Computed values

Within DFT-PBEsol, Ag₆Cu₈NiPt (space group Pm) (-1.2% biaxial strain in the (010) plane) is found to have a maximum distance from Pt to its first-shell neighbors of 2.792 Å and a strain perpendicular to the (010) plane of 1.370 %.